Relaxed structures from a DFT study of C on N's site at the threading mixed (a+c) dislocation in AlN (P63mc)

They can include metastable forms and reference structures, such as a clean host or a free molecule. Learned potentials proposed many of the starting structures, and made any amorphous part.

The defect in the dipole's cell (Al336CN335, charge -1), relaxed in r2SCAN:
672
Lattice="18.421 -18.8895 1.8583 18.7425 18.8895 -2.6399 0 0 9.9566" pbc="T T T"
N 21.317 8.983 -1.514
N 16.706 11.74 -1.473
N 22.89 11.659 -1.541
Al 27.513 7.228 -1.389
N 19.827 11.698 -1.425
N 15.293 14.503 -1.38
Al 25.943 9.858 -1.257
N 18.456 14.421 -1.255
N 21.546 14.379 -1.283
Al 24.452 7.211 -1.051
Al 13.5 9.941 -1.143
Al 26.103 4.59 -0.995
Al 15.117 7.203 -0.99
Al 22.879 9.874 -0.988
Al 24.457 12.525 -1.016
N 20.377 17.1 -0.985
N 17.295 17.159 -0.984
Al 18.268 7.214 -0.873
Al 21.379 7.202 -0.893
Al 16.656 9.92 -0.937
Al 19.789 9.896 -0.885
Al 15.135 12.656 -0.939
Al 16.846 4.516 -0.785
Al 19.975 4.519 -0.751
Al 23.063 4.518 -0.816
Al 18.294 12.602 -0.797
Al 21.4 12.572 -0.821
Al 34.494 0.968 -0.664
Al 27.925 2.027 -0.749
Al 18.694 1.821 -0.562
Al 21.786 1.819 -0.579
Al 24.874 1.847 -0.648
Al 16.94 15.338 -0.614
Al 20.054 15.286 -0.583
Al 23.601 -0.88 -0.358
Al 26.667 -0.799 -0.374
N 31.863 4.624 -0.441
Al 18.888 18.011 -0.286
Al 33.427 3.706 -0.188
Al 25.464 -3.568 -0.088
Al 9.437 0.453 -0.064
N 30.385 -4.301 -0.025
N 7.089 4.411 -0.013
Al 28.648 -3.476 0.114
Al 6.543 0.778 0.055
Al 3.483 0.867 0.055
Al 27.19 -6.255 0.205
Al 13.181 -3.674 0.238
N 8.835 7.093 0.311
Al 5.42 3.537 0.385
Al 30.791 3.348 0.528
N 10.373 4.265 0.489
N 27.449 7.242 0.487
N 10.408 9.906 0.47
Al 30.356 -6.131 0.554
N 8.711 -4.659 0.633
Al 8.614 3.43 0.605
N 25.9 9.885 0.626
Al 11.767 -6.361 0.708
C 29.186 4.466 0.718
Al 7.191 6.204 0.704
N 11.968 7.109 0.664
N 7.169 -7.27 0.799
N 24.432 7.207 0.838
N 13.523 9.937 0.774
N 32.65 -1.586 0.901
N 26.049 4.546 0.883
Al 29.043 6.415 0.922
N 15.131 7.188 0.923
N 22.856 9.888 0.904
N 24.409 12.564 0.871
Al 10.26 -9.008 0.986
Al 10.266 -3.871 0.997
N 13.684 4.409 0.975
N 18.277 7.207 1.031
N 21.375 7.2 1.003
N 16.667 9.92 0.97
N 19.783 9.904 1.015
N 15.155 12.666 0.969
Al 32.222 -3.415 1.097
N 31.323 1.543 1.132
N 27.868 1.852 1.123
N 16.863 4.494 1.123
N 19.983 4.506 1.149
N 23.051 4.505 1.078
Al 10.363 6.12 1.052
Al 27.476 9.003 1.051
N 18.284 12.619 1.105
N 21.37 12.596 1.075
Al 8.741 -6.408 1.206
N 5.811 -4.572 1.168
N 34.46 1.041 1.247
Al 11.94 8.968 1.206
N 29.584 -0.629 1.29
N 12.504 1.611 1.339
N 15.613 1.764 1.326
N 18.71 1.802 1.34
N 21.795 1.801 1.322
N 24.866 1.815 1.259
N 20.009 15.319 1.318
N 16.903 15.359 1.29
Al 13.56 6.256 1.428
Al 26.006 6.332 1.352
Al 24.417 8.983 1.39
Al 13.518 11.78 1.365
N 7.788 -1.965 1.502
N 23.616 -0.907 1.543
N 26.67 -0.869 1.527
Al 27.564 3.631 1.464
Al 15.079 9.02 1.468
Al 22.908 11.653 1.547
N 4.715 -1.834 1.602
N 11.324 -1.324 1.641
N 14.361 -0.99 1.643
N 17.449 -0.915 1.581
N 20.535 -0.908 1.551
Al 34.257 -0.799 1.605
Al 12.166 3.439 1.552
Al 16.722 6.314 1.609
Al 22.942 6.304 1.568
Al 18.225 9.012 1.591
Al 21.337 8.99 1.567
Al 16.69 11.725 1.595
N 18.851 18.051 1.611
N 22.314 -14.39 1.704
N 19.2 -14.338 1.705
Al 7.372 -3.745 1.728
Al 15.33 3.584 1.73
Al 24.615 3.626 1.684
N 33.31 3.809 1.707
Al 19.849 6.311 1.651
Al 19.825 11.688 1.654
Al 15.25 14.461 1.685
N 16.158 -14.265 1.821
N 19.253 -3.612 1.765
N 22.353 -3.623 1.751
N 25.484 -3.611 1.821
Al 31.318 -0.56 1.765
N 9.411 0.484 1.798
Al 18.461 3.615 1.792
Al 21.559 3.61 1.777
Al 18.429 14.394 1.818
Al 21.531 14.357 1.8
Al 18.83 -17.982 1.929
N 20.925 -11.687 1.862
N 24.075 -11.741 1.932
N 17.827 -11.64 1.944
N 22.548 -9.024 1.938
N 20.943 -6.318 1.883
N 24.068 -6.33 1.929
N 16.182 -3.627 1.87
N 6.551 0.818 1.945
Al 26.44 0.947 1.94
Al 29.428 1.169 1.87
N 19.429 -8.989 1.951
N 17.847 -6.303 1.961
Al 4.38 -3.643 1.979
N 28.674 -3.514 2.01
Al 14.133 0.838 2.02
N 3.499 0.897 1.954
Al 17.207 0.901 2.005
Al 20.292 0.906 1.995
Al 23.376 0.912 1.967
Al 33.004 2.014 2.041
N 16.34 -8.973 2.114
N 25.694 -9.037 2.067
N 27.218 -6.278 2.114
N 13.156 -3.749 2.105
N 30.195 4.123 2.061
Al 17.275 17.123 2.101
Al 20.352 17.073 2.093
Al 20.719 -15.297 2.2
N 14.752 -11.608 2.195
N 14.783 -6.328 2.182
Al 19.03 -1.801 2.223
Al 22.115 -1.804 2.205
Al 25.204 -1.785 2.225
Al 28.293 -1.673 2.207
Al 11.171 0.525 2.186
Al 17.652 -15.258 2.258
Al 15.957 -1.818 2.292
Al 9.488 -1.494 2.34
Al 6.334 -1.018 2.28
Al 3.228 -0.924 2.329
N 5.439 3.572 2.292
Al 19.361 -12.581 2.43
Al 22.465 -12.619 2.419
N 13.268 -8.953 2.434
Al 20.824 -4.508 2.389
Al 23.944 -4.507 2.42
Al 12.905 -1.96 2.401
Al 20.979 -9.904 2.507
Al 19.408 -7.198 2.524
Al 22.509 -7.215 2.503
N 30.406 -6.149 2.478
Al 17.749 -4.502 2.459
N 8.625 3.433 2.494
Al 16.303 -12.533 2.594
N 11.721 -11.569 2.632
Al 17.895 -9.877 2.601
Al 24.102 -9.935 2.561
Al 25.65 -7.204 2.615
N 11.714 -6.328 2.586
Al 27.126 -4.427 2.573
Al 2.01 1.802 2.647
Al 31.869 4.753 2.632
N 7.219 6.221 2.614
Al 16.346 -7.198 2.686
Al 14.724 -4.541 2.656
Al 8.185 1.591 2.653
Al 5.098 1.742 2.653
Al 27.246 -9.952 2.76
N 10.141 -3.648 2.768
N 28.938 6.467 2.797
N 8.852 8.925 2.819
Al 13.264 -12.516 2.947
Al 14.833 -9.856 2.852
N 10.205 -8.983 2.863
Al 28.801 -7.127 2.875
N 27.412 9.013 2.936
Al 13.299 -7.194 3.005
N 32.155 -3.444 2.964
Al 7.09 4.372 3.049
N 10.418 6.12 2.974
N 8.685 -6.352 3.084
Al 11.703 -4.542 3.103
Al 30.424 -4.308 3.076
N 11.974 8.952 3.123
N 25.944 6.312 3.244
Al 11.796 -9.843 3.257
N 27.503 3.632 3.309
N 13.588 6.24 3.339
N 24.373 8.971 3.28
N 13.546 11.776 3.282
N 12.146 3.449 3.444
Al 28.991 4.71 3.425
Al 8.804 7.083 3.372
N 15.098 9.013 3.378
N 22.89 11.66 3.437
Al 10.262 -7.238 3.453
N 34.236 -0.753 3.489
N 16.717 6.299 3.515
N 22.897 6.282 3.464
N 18.224 9.008 3.494
N 21.316 8.983 3.463
Al 10.381 9.904 3.532
N 16.709 11.732 3.504
N 7.275 -3.66 3.594
N 31.318 -0.462 3.595
N 15.308 3.563 3.636
N 24.556 3.593 3.579
Al 10.423 4.296 3.576
N 19.824 6.294 3.552
Al 27.479 7.281 3.618
N 19.828 11.696 3.553
N 15.3 14.478 3.597
Al 8.829 -4.618 3.75
N 29.376 1.144 3.691
N 18.427 3.59 3.696
N 21.511 3.581 3.677
Al 11.95 7.122 3.724
Al 25.932 9.873 3.723
N 18.457 14.415 3.722
N 21.546 14.378 3.695
N 18.834 -17.945 3.831
N 26.402 0.934 3.839
Al 13.5 9.937 3.835
Al 7.218 -7.255 3.894
N 4.316 -3.599 3.871
N 14.106 0.805 3.916
N 17.17 0.869 3.904
N 20.246 0.874 3.896
N 23.324 0.875 3.868
N 32.988 2.062 3.9
Al 24.443 7.21 3.924
Al 32.628 -1.591 3.994
Al 13.661 4.452 4.036
Al 26.079 4.571 4
Al 15.116 7.201 3.988
Al 16.658 9.916 4.041
Al 22.876 9.875 3.99
Al 24.453 12.53 3.963
Al 15.138 12.644 4.037
N 17.302 17.144 4.001
N 20.38 17.096 3.995
N 20.727 -15.268 4.103
N 18.988 -1.832 4.121
N 22.074 -1.837 4.105
N 25.166 -1.819 4.123
N 28.237 -1.751 4.078
N 11.153 0.557 4.061
Al 18.267 7.213 4.105
Al 21.376 7.203 4.086
Al 19.788 9.895 4.093
N 17.628 -15.219 4.156
N 15.916 -1.854 4.188
N 9.429 -1.382 4.243
N 6.278 -0.964 4.182
N 3.179 -0.879 4.229
Al 16.844 4.516 4.194
Al 19.968 4.519 4.229
Al 23.045 4.521 4.169
Al 18.294 12.598 4.18
Al 21.399 12.571 4.157
N 19.361 -12.56 4.327
N 22.477 -12.597 4.322
Al 5.826 -4.595 4.264
N 20.795 -4.529 4.289
N 23.927 -4.529 4.327
N 12.886 -2.012 4.279
Al 34.452 1.002 4.316
Al 24.846 1.845 4.349
Al 27.898 2.009 4.271
N 20.976 -9.896 4.407
N 19.385 -7.204 4.421
N 22.501 -7.223 4.407
N 17.708 -4.524 4.352
Al 29.6 -0.563 4.441
Al 12.505 1.677 4.409
Al 15.598 1.795 4.401
Al 18.691 1.821 4.417
Al 21.777 1.819 4.402
Al 16.935 15.329 4.361
Al 20.052 15.284 4.394
N 16.287 -12.499 4.482
N 17.879 -9.864 4.493
N 24.113 -9.931 4.468
N 25.658 -7.22 4.527
N 14.665 -4.57 4.539
N 27.123 -4.467 4.489
Al 31.199 1.514 4.455
N 8.136 1.653 4.544
N 1.974 1.844 4.545
N 31.855 4.821 4.485
Al 17.343 -17.034 4.554
N 16.31 -7.196 4.574
Al 7.736 -2.04 4.601
Al 20.519 -0.889 4.628
Al 23.602 -0.883 4.621
Al 26.68 -0.825 4.608
N 5.061 1.788 4.551
N 14.809 -9.82 4.735
Al 4.685 -1.867 4.68
Al 11.293 -1.207 4.736
Al 14.348 -0.946 4.719
Al 17.435 -0.89 4.658
Al 18.888 18.009 4.687
Al 19.214 -14.372 4.788
Al 22.327 -14.419 4.778
N 13.244 -12.383 4.814
N 28.833 -7.152 4.793
Al 19.244 -3.592 4.843
Al 22.338 -3.602 4.825
Al 33.321 3.746 4.769
Al 16.162 -14.297 4.936
Al 20.935 -11.701 4.941
N 13.243 -7.205 4.887
Al 25.47 -3.576 4.892
Al 9.437 0.452 4.914
Al 24.067 -11.753 5.001
Al 17.857 -11.656 5.031
Al 19.441 -8.988 5.033
Al 22.543 -9.021 5.012
Al 17.857 -6.286 5.044
Al 20.939 -6.305 4.96
Al 24.054 -6.312 5.003
N 11.62 -4.615 4.971
N 30.395 -4.308 4.971
Al 16.184 -3.598 4.954
Al 6.543 0.778 5.033
Al 3.481 0.868 5.033
N 7.088 4.41 4.965
N 11.74 -9.826 5.136
Al 25.674 -9.034 5.134
Al 28.665 -3.455 5.123
Al 16.376 -8.959 5.202
Al 27.194 -6.256 5.182
Al 13.183 -3.671 5.215
Al 14.819 -11.589 5.29
N 10.201 -7.252 5.331
Al 14.807 -6.304 5.275
N 28.939 4.772 5.274
N 8.834 7.092 5.289
Al 5.418 3.536 5.363
Al 30.507 3.815 5.405
N 10.408 9.903 5.449
Al 13.317 -8.955 5.528
Al 30.358 -6.14 5.536
N 10.373 4.265 5.467
N 27.436 7.299 5.497
N 8.71 -4.654 5.611
Al 8.614 3.43 5.583
N 11.967 7.108 5.642
N 25.891 9.904 5.609
Al 11.767 -6.356 5.685
Al 7.19 6.203 5.682
Al 11.783 -11.566 5.762
N 7.165 -7.261 5.775
N 24.421 7.217 5.81
N 13.523 9.933 5.753
N 32.66 -1.636 5.871
N 26.084 4.567 5.883
Al 29.032 6.454 5.888
N 15.132 7.187 5.901
N 16.668 9.916 5.948
N 22.851 9.892 5.882
N 24.404 12.571 5.851
N 15.158 12.651 5.948
Al 10.25 -8.995 5.955
Al 10.266 -3.866 5.972
Al 32.222 -3.434 6.047
N 13.684 4.408 5.953
Al 10.362 6.119 6.03
N 18.277 7.205 6.009
N 21.375 7.2 5.982
Al 27.471 9.044 6.043
N 19.782 9.903 5.993
N 5.811 -4.569 6.145
N 16.864 4.494 6.102
N 19.987 4.505 6.129
N 23.063 4.509 6.061
N 18.284 12.615 6.083
N 21.369 12.598 6.054
Al 8.738 -6.402 6.184
N 34.544 1.017 6.211
N 24.891 1.825 6.241
N 27.992 2.013 6.163
Al 11.939 8.966 6.185
N 29.592 -0.777 6.259
N 12.505 1.612 6.317
N 15.614 1.764 6.305
N 18.713 1.802 6.319
N 21.805 1.802 6.302
Al 25.996 6.361 6.323
Al 13.517 11.775 6.344
N 16.902 15.347 6.268
N 20.007 15.318 6.296
N 17.314 -16.991 6.444
N 31.538 1.169 6.375
Al 27.716 3.825 6.437
Al 13.56 6.256 6.407
Al 15.079 9.018 6.446
Al 24.412 8.991 6.368
N 7.788 -1.963 6.48
N 20.536 -0.906 6.529
N 23.618 -0.902 6.519
N 26.684 -0.845 6.499
Al 12.166 3.439 6.531
Al 21.336 8.99 6.546
Al 22.906 11.656 6.526
N 4.716 -1.834 6.581
N 11.326 -1.322 6.619
N 14.362 -0.989 6.621
N 17.451 -0.914 6.559
Al 34.245 -0.805 6.557
Al 16.722 6.314 6.588
Al 19.85 6.311 6.63
Al 22.943 6.307 6.55
Al 18.226 9.01 6.57
Al 16.692 11.719 6.575
Al 19.825 11.686 6.632
N 18.847 18.049 6.587
N 22.311 -14.39 6.682
N 19.188 -14.339 6.683
Al 7.371 -3.743 6.707
N 19.255 -3.61 6.743
N 22.354 -3.62 6.729
Al 31.284 -0.606 6.74
Al 15.331 3.584 6.708
Al 24.646 3.632 6.655
N 33.358 3.771 6.653
Al 15.256 14.438 6.656
N 16.129 -14.258 6.815
N 20.924 -11.688 6.841
N 16.184 -3.624 6.848
N 25.486 -3.601 6.8
N 9.412 0.484 6.776
Al 18.465 3.615 6.771
Al 21.569 3.611 6.756
Al 18.431 14.39 6.795
Al 21.53 14.357 6.778
Al 18.819 -17.975 6.906
N 24.074 -11.742 6.91
N 17.828 -11.637 6.922
N 19.431 -8.988 6.93
N 22.548 -9.023 6.916
N 17.851 -6.297 6.939
N 20.945 -6.316 6.861
N 24.069 -6.327 6.909
N 6.554 0.818 6.923
N 3.508 0.896 6.931
Al 23.4 0.918 6.943
Al 26.539 1.001 6.864
Al 29.798 1.806 6.939
N 25.692 -9.04 7.045
Al 4.378 -3.642 6.957
N 28.666 -3.543 7.029
Al 14.134 0.839 6.998
Al 17.209 0.901 6.983
Al 20.299 0.908 6.973
Al 33.081 1.965 6.956
N 16.35 -8.957 7.093
N 27.214 -6.288 7.091
N 13.158 -3.745 7.082
Al 17.273 17.114 7.064
Al 20.349 17.071 7.068
Al 17.627 -15.254 7.238
Al 20.711 -15.297 7.176
N 14.772 -11.559 7.177
N 14.787 -6.321 7.159
Al 19.031 -1.798 7.201
Al 22.118 -1.8 7.181
Al 25.215 -1.761 7.192
Al 28.304 -1.674 7.174
Al 11.171 0.526 7.164
Al 15.958 -1.816 7.27
Al 9.489 -1.494 7.319
Al 6.334 -1.017 7.258
Al 3.228 -0.924 7.306
N 5.443 3.572 7.27
N 30.373 3.669 7.319
Al 19.358 -12.581 7.408
Al 22.463 -12.62 7.397
N 13.273 -8.934 7.412
Al 17.75 -4.498 7.437
Al 20.825 -4.506 7.367
Al 23.945 -4.499 7.395
Al 12.907 -1.957 7.379
Al 20.979 -9.904 7.485
Al 24.101 -9.937 7.539
Al 19.409 -7.197 7.502
Al 22.51 -7.214 7.481
N 30.407 -6.16 7.456
N 8.627 3.434 7.473
Al 16.297 -12.525 7.57
N 11.724 -11.524 7.638
Al 17.896 -9.874 7.579
Al 25.647 -7.208 7.593
N 11.715 -6.318 7.564
Al 14.726 -4.536 7.634
Al 27.114 -4.441 7.55
Al 8.186 1.591 7.631
Al 5.102 1.742 7.631
Al 2.021 1.801 7.623
Al 31.927 4.57 7.638
N 7.219 6.222 7.592
Al 27.245 -9.954 7.739
Al 16.35 -7.188 7.665
N 10.14 -3.641 7.744
Al 14.842 -9.827 7.834
N 10.198 -8.959 7.836
N 28.989 6.333 7.788
Al 28.8 -7.131 7.853
N 32.17 -3.472 7.934
N 27.433 8.987 7.924
Al 13.284 -12.433 7.951
Al 13.301 -7.18 7.983
Al 30.413 -4.31 8.035
Al 7.091 4.372 8.027
N 10.419 6.121 7.953
N 8.682 -6.342 8.063
Al 11.703 -4.533 8.08
N 11.974 8.954 8.102
Al 11.79 -9.804 8.236
N 25.943 6.321 8.207
N 13.589 6.24 8.318
Al 8.805 7.083 8.35
N 24.375 8.97 8.257
N 13.545 11.783 8.262
Al 10.26 -7.221 8.431
N 12.147 3.45 8.422
N 27.637 3.747 8.374
N 22.904 6.283 8.445
N 15.097 9.015 8.357
N 34.215 -0.777 8.456
N 24.589 3.595 8.545
N 16.718 6.3 8.494
N 19.826 6.295 8.53
N 18.224 9.01 8.473
Al 10.38 9.907 8.511
N 7.273 -3.655 8.574
N 31.268 -0.648 8.627
N 15.309 3.563 8.615
Al 10.423 4.296 8.554
Al 29.266 4.599 8.554
Al 8.829 -4.61 8.729
N 18.431 3.59 8.675
N 21.523 3.582 8.654
Al 11.95 7.123 8.703
N 18.861 -17.951 8.807
N 4.313 -3.596 8.85
N 23.343 0.881 8.845
N 26.451 0.958 8.763
N 29.591 1.344 8.788
Al 7.213 -7.241 8.875
Al 32.646 -1.709 8.94
N 14.107 0.804 8.894
N 17.172 0.869 8.882
N 20.253 0.875 8.874
N 33.05 2.032 8.853
N 11.153 0.557 9.039
Al 13.662 4.453 9.014
N 20.737 -15.269 9.08
N 17.656 -15.227 9.136
N 18.988 -1.832 9.1
N 22.074 -1.834 9.083
N 25.168 -1.803 9.096
N 28.232 -1.71 9.069
Al 5.823 -4.59 9.243
N 15.915 -1.855 9.166
N 9.428 -1.38 9.223
N 6.276 -0.962 9.161
N 3.176 -0.878 9.207
Al 31.46 1.12 9.16
N 19.363 -12.559 9.305
N 22.478 -12.596 9.3
N 17.706 -4.527 9.331
N 20.793 -4.528 9.267
N 23.925 -4.524 9.303
N 12.885 -2.014 9.258
N 20.975 -9.895 9.385
N 24.113 -9.93 9.447
N 19.383 -7.205 9.399
N 22.5 -7.222 9.385
Al 29.573 -0.529 9.384
Al 12.505 1.677 9.388
Al 15.599 1.795 9.379
Al 17.375 -17.043 9.522
N 16.289 -12.509 9.458
N 17.876 -9.868 9.472
N 25.656 -7.219 9.506
N 14.662 -4.574 9.518
N 27.107 -4.466 9.464
N 8.136 1.654 9.523
N 1.977 1.843 9.524
N 5.062 1.789 9.53
N 16.304 -7.206 9.555
Al 7.734 -2.037 9.58
Al 17.435 -0.891 9.637
Al 20.518 -0.889 9.606
N 27.273 -9.964 9.656
N 14.797 -9.851 9.721
Al 4.683 -1.865 9.658
Al 11.293 -1.207 9.715
Al 14.347 -0.948 9.698
Al 19.227 -14.372 9.764
Al 22.332 -14.418 9.756
N 13.238 -12.507 9.832
N 28.83 -7.149 9.772
Al 19.242 -3.594 9.822
Al 22.336 -3.601 9.803
Al 16.181 -14.315 9.883
Al 20.936 -11.7 9.918
N 13.241 -7.216 9.867
Al 20.937 -6.305 9.939
N 11.619 -4.619 9.949
Al 16.182 -3.601 9.934
Al 24.068 -11.752 9.979
Al 17.855 -11.66 10.007
Al 19.438 -8.989 10.011
Al 22.542 -9.02 9.99
Al 17.853 -6.291 10.024
Al 24.052 -6.31 9.98
N 11.742 -9.852 10.115
Al 25.674 -9.033 10.113
Al 16.367 -8.974 10.183
Al 14.808 -11.634 10.269
N 10.203 -7.264 10.311
Al 14.804 -6.31 10.255
Al 13.314 -8.969 10.509
Al 11.796 -11.605 10.72
N 17.326 -16.999 11.426
